At the r2SCAN meta-GGA level, BaCu4Ge2 (Cmmm) shows a ΔEf of -0.20 eV atom⁻¹.
At the r²SCAN shifted to the HSE06 gap level, Pt2In2O7 (Fd-3m) shows a photon energy hν at the 10 per micron onset of direct absorption of 4.30 eV, a 589 nm absorption coefficient due to k-conserving transitions of 0.00 per μm and a photovoltaic efficiency limit of a 0.5 μm film from direct optical transitions of 0.0 %.
At the r²SCAN+U level, Ba3Zr2VO9 (C2/m) shows an average Bader charge of Ba of 1.57 e, an average Bader charge of Zr of 2.62 e, an average Bader charge of V of 2.23 e and an average Bader charge of O of -1.35 e.
According to r2SCAN meta-GGA, Pd2AgAu5 (Pbam) has a 450 nm reflectance of 53 %, a 550 nm reflectance of 51 %, a 633 nm reflectance of 61 % and a 650 nm reflectance of 62 %.
According to r2SCAN meta-GGA, NbMnRu2 (Fm-3m) has a modulus of elasticity in shear of 97.5 GPa, an elastic modulus of 255 GPa, a ν of 0.31, a calculated density of 9.82 g cm⁻³, a K of 225 GPa and a universal anisotropy of 0.16.
According to r2SCAN meta-GGA, Ag2BiO3 (Pnn2) has a K of 105 GPa.
According to r2SCAN meta-GGA, CaMgSn (P21/m) has an average Bader charge of Ca of 1.36 e, an average Bader charge of Mg of 1.42 e and an average Bader charge of Sn of -2.78 e.
According to r²SCAN+U+rVV10, Cs2HgCoCl6 (Fm-3m) has a ΔEf of -1.51 eV atom⁻¹.
At the r2SCAN meta-GGA level, CaY4Mg5 (P4/mmm) shows an average Bader charge of Ca of 1.21 e, an average Bader charge of Y of 0.98 e and an average Bader charge of Mg of -1.03 e.
At the r2SCAN meta-GGA level, TiNi9Ge2 (P4/mmm) shows an absorptive part of the interband relative permittivity at 0.5 eV of 39, an absorptive part of the interband relative permittivity at 0.75 eV of 59, an absorptive part of the interband relative permittivity at 1 eV of 57, an absorptive part of the interband relative permittivity at 1.25 eV of 61, an absorptive part of the interband relative permittivity at 1.5 eV of 60 and an absorptive part of the interband relative permittivity at 2 eV of 26.
At the r2SCAN meta-GGA level, MgInCr4Se8 (F-43m) shows an elastic constant C11 of 83.1 GPa, an elastic constant C12 of 56.9 GPa and an elastic constant C44 of 35.4 GPa.
According to r2SCAN meta-GGA, cesium nitrate (Pmmn) has a mean Cs Bader volume of 34.4 Å^3, a mean N Bader volume of 5.9 Å^3 and a mean O Bader volume of 15.8 Å^3.
According to r2SCAN meta-GGA, Y2Pd2Sn (Immm) has a Pd–Pd nearest-neighbor distance of 2.65 Å, a dNN(Pd–Sn) of 2.79 Å and a dNN(Y–Pd) of 2.92 Å.
At the r²SCAN shifted to the HSE06 gap level, InNb2F11 (Ibam) shows a photon energy hν at the 1 per micron onset of direct absorption of 3.37 eV, a calculated excess of the optical onset over the energy gap of 0.10 eV, a photon energy hν at the 10 per micron onset of direct absorption of 3.50 eV, a 589 nm absorption coefficient due to k-conserving transitions of 0.00 per μm and a photovoltaic efficiency limit of a 0.5 μm film from direct optical transitions of 1.9 %.
According to HSE06 hybrid DFT, Li3Sc3SnGe2 (P-62m) has a bandgap calculated with spin–orbit coupling (SOC) of 0.00 eV.
At the r2SCAN meta-GGA level, Fe5Co2 (I4/mmm) shows an absorptive part of the interband relative permittivity at 0.5 eV of 53, an absorptive part of the interband relative permittivity at 0.75 eV of 34, an absorptive part of the interband relative permittivity at 1 eV of 29, an absorptive part of the interband relative permittivity at 1.25 eV of 22, an absorptive part of the interband relative permittivity at 1.5 eV of 20 and an absorptive part of the interband relative permittivity at 2 eV of 18.
At the r2SCAN meta-GGA level, Zr6CoCu (I4/mmm) shows an elastic constant C11 of 161 GPa, an elastic constant C12 of 81.6 GPa, an elastic constant C13 of 82.4 GPa, an elastic constant C33 of 142 GPa, an elastic constant C44 of 63.4 GPa and an elastic constant C66 of 58.6 GPa.
According to r²SCAN+SOC, Li4CrO5 (C2/c) has a magnitude of the valence-band spin splitting of 0.00 meV, a spin-splitting coefficient αVB of 0.00 eV Å, a spin splitting ΔCB of 0.00 meV and a k-linear conduction-band spin-splitting coefficient of 0.00 eV Å.
At the r2SCAN meta-GGA level, V2IrN (R3m) shows a V 3d PDOS per atom integrated over occupied states of 3.7, an occupied V 3d band center relative to the Fermi level of -2.94 eV, an Ir 5d PDOS per atom integrated over occupied states of 7.9, an occupied Ir 5d band center relative to the Fermi level of -3.69 eV, a N 2p PDOS per atom integrated over occupied states of 4.1 and an occupied N 2p band center relative to the Fermi level of -6.81 eV.
According to r²SCAN+U, FrZnVP6O18 (P1) has a dNN(P–O) of 1.48 Å, a dNN(V–O) of 2.01 Å, a dNN(Zn–O) of 2.03 Å and a dNN(Fr–O) of 3.13 Å.
According to r2SCAN meta-GGA, BaMg2Ge (P4/nmm) has a size of the Ge NMR quadrupolar coupling CQ of 34.5 MHz and a maximum germanium nuclear quadrupole resonance (NQR) frequency of 5.75 MHz.
At the r2SCAN meta-GGA level, Ti3P (I-4) shows a Drude plasma energy ħΩ_p of 1.44 eV, a Fermi velocity vF (rms) of 1.38 ×10⁵ m/s, a λ × ρ0 of 35.8 ×10⁻¹⁶ Ω m², a minimum unscreened plasma frequency of 1.30 eV, a max. plasma freq. of 1.68 eV and a product of bulk resistivity and mean free path (ρ0λ) along the optimal axis of 27.2 ×10⁻¹⁶ Ω m².
At the r2SCAN meta-GGA level, TiW2Mn (F-43m) shows a N(EF) of 0.55 per eV per atom.
At the r²SCAN+U+rVV10 level, PaTiBr6 (C2/m) shows a saturation magnetisation μ_0M_s of 0.14 T.
According to r2SCAN meta-GGA, Y4ZnN3 (P63/mmc) has an absorptive part of the interband relative permittivity at 0.5 eV of 26, an absorptive part of the interband relative permittivity at 0.75 eV of 15, an absorptive part of the interband relative permittivity at 1 eV of 24, an absorptive part of the interband relative permittivity at 1.25 eV of 21, an absorptive part of the interband relative permittivity at 1.5 eV of 7.3 and an absorptive part of the interband relative permittivity at 2 eV of 3.9.
According to r2SCAN meta-GGA, Cs3(B12H12)I (R-3m) has a modulus of elasticity in shear of 7.9 GPa, an elastic modulus of 19.8 GPa, a ν of 0.24, a calculated density of 2.78 g cm⁻³, a K of 12.8 GPa and a universal anisotropy of 0.50.
At the r2SCAN meta-GGA level, Li3BiO3 (P-1) shows an electron density-of-states effective mass of 2.4 m₀, a NC (300 K) of 9.2e+19 per cm³, an energy difference between the first and second conduction bands of 0.56 eV, a valence-band hole effective mass of 3.7 m₀, a DOS effective mass m*_DOS (holes) of 4.3 m₀ and a valence-band effective DOS at room temperature of 2.3e+20 per cm³.
According to r2SCAN meta-GGA, VFe2Rh (P4/mmm) has a magnetic moment of 0.93 μB per atom.
According to r2SCAN meta-GGA, LaNiIn (Pnma) has an ε1 at 633 nm of 2.9 and an absorptive part ε2 of the complex permittivity for 633 nm light of 22.
According to r²SCAN+rVV10, C4H14Br2N2O (C2/c) has a me* along b of 0.60 m₀, an electron effective mass at 9° from [101] of 0.68 m₀ and an electron effective mass at 2° from [10−1] of 1.1 m₀.
At the r2SCAN meta-GGA level, Sc2Ir5Sb (Pbam) shows a bandgap calculated with spin–orbit coupling (SOC) of 0.00 eV.
At the r2SCAN meta-GGA level, Ca5Cu2Ir2O12 (P1) shows a ΔE_hull of 91 meV/atom, a cohesive energy of 5.13 eV atom⁻¹, a calculated density of 5.59 g cm⁻³, an energy of formation including the spin-orbit interaction of -1.968 eV atom⁻¹ and a cohesion energy calculated with SO coupling of 5.07 eV atom⁻¹.